Formula	Symmetry	System	Theory	Remark	Result	experimental value
SrAl2Te4	P4/nbm	-	PET-OMAD-S (machine-learned potential)	-	wavenumber of the lowest-lying optical phonon at the Brillouin zone centre (negative if imaginary) 40.03 cm⁻¹	-
monoclinic Mg3ZnSeTe3	No. 8	(100) in-plane biaxial strain of +0.75%	hybrid DFT (HSE06)	-	calculated band gap 2.49 eV	-
cubic IrCu	No. 221	-	vdW-DF2	-	V/N 14.5 Å³ per atom	-
trigonal NbW3MoC5	No. 156	-	rSCAN	doubtful: it includes the strain energy of another functional's geometry	formation enthalpy -0.26 eV per atom	-
BaLa2Au	P4mm	-	DFT-PBEsol	-	formation enthalpy -0.31 eV per atom	-
tetragonal NiCu3Al4	No. 123	-	MACE-MPA-0 (machine-learned potential)	doubtful: it relaxed to a cell whose proportions differ from the given one's by over 8%	elastic stiffness constant C44 60.95 GPa; Poisson's ratio (Hill) 0.367; longitudinal sound velocity vl (polycrystalline) 5.403 km s⁻¹; polycrystalline transverse sound velocity 2.475 km s⁻¹; elastic Debye temperature θD 354.1 K	-
monoclinic In5P4Sb	No. 8	-	DFT-PBEsol	-	elastic Debye temperature θD 266.1 K	-
CaMnBr5Cl	P1	-	DFT (LDA)	-	largest single-site spin moment (m_max) 2.885 μB	-
tetragonal Ca3ZnSn2	No. 123	-	SevenNet-l3i5 (machine-learned potential)	-	formation enthalpy -0.50 eV per atom	-
trigonal Ca3S2Se	No. 164	-	hybrid DFT (HSE06)	-	calculated band gap 3.14 eV	-
orthorhombic InAl3P2As2	No. 25	-	GW (G0W0@r2SCAN)	-	calculated band gap 2.04 eV	-
MgZnGeSe3S	P1	-	DD-PBE0	-	calculated band gap 2.68 eV	-
SnO2	P21	-	HISS	doubtful	calculated band gap 5.17 eV	SnO2 (rutile, P42/mnm): band gap = 3.62 eV (298 K)
tetragonal LaAu4ZnIn	No. 119	-	DFT (r2SCAN)	-	V/N 20.1 Å³ per atom	-
Ta4Ru3Al	P4/mmm	-	DFT-PBEsol	-	V/N 15.8 Å³ per atom	-
rhombohedral In4AlN5	No. 160	uniaxially strained by -4.5% along [1-100], zero transverse strain	rev-vdW-DF2	-	calculated band gap 0.00 eV	-